First-principles data

compound & space group & system & method & vacuum work function [eV] & experiment \\
\hline
Co$_{3}$Y$_{2}$Si & R$\bar{3}$m, #166 & (01$\bar{1}$5) slab & r²SCAN & 3.10 & - \\
Ga$_{2}$La$_{13}$ & P$\bar{1}$, #2 & (131) slab & r²SCAN & 2.99 & - \\
Zn$_{4}$Rh$_{3}$Li & I4/mmm, #139 & (114) slab & r²SCAN & 4.47 & - \\
Hf$_{2}$N & P4$_{2}$/mnm, #136 & (101) slab & r²SCAN & 3.29 & - \\
TaNi3Ir4 & I4/mmm & (116) surface & r²SCAN & 4.82 & - \\
Sc$_{5}$Te$_{3}$ & P6$_{3}$/mcm, #193 & (10$\bar{1}$0) slab & r²SCAN & 3.47 & - \\
ScMgAl & P63/mmc & (11-20) surface & r²SCAN & 4.03 & - \\
Te & Pm$\bar{3}$m, #221 & (100) slab & r2SCAN+D4 & 4.73 & Te (P3121): work function 4.7 eV (contact potential) \\
GaZn$_{2}$Ca & Pnma, #62 & (001) slab & r²SCAN & 2.83 & - \\
InSc$_{4}$N$_{3}$ & P6$_{3}$/mmc, #194 & (10$\bar{1}$0) slab & r2SCAN+rVV10 & 3.11 & - \\
ThIr3 & R-3m & (01-12) surface & r²SCAN & 4.18 & - \\
BaPdSi3 & I4mm & (100) surface & r²SCAN & 3.46 & - \\